* rhombohedral LiCa6NiGe2O12 (space group R32): r2SCAN volumetric mass density 4.22 g/cm³, cohesive energy 5.32 eV/atom
* monoclinic NiSi2Sb (space group P2_1/m): r²SCAN+rVV10 volumetric mass density 5.58 g/cm³, decomposition energy ΔEd (compound minus competing phases) 45 meV/atom, cohesive energy 4.56 eV/atom, DOS at the Fermi level 0.25 per eV per atom
* orthorhombic MgBO2F (space group Pbca), gap: G0W0, wavelength: 150, thickness: 500: an independent-particle absorption spectrum (r²SCAN, shifted to G0W0's gap) calculated energy of the absorption threshold above the fundamental gap 0.37 eV, refractive index at 150 nm 1.62, birefringence at 150 nm 0.020
* YGaMoO6 (space group P-31c): r2SCAN net spin moment 0.00 Bohr magnetons per atom